Mg3Zn2O5 (R-3m) was studied in LAK, where its hole effective mass mh* harmonically averaged over directions equals 1.270 m_0.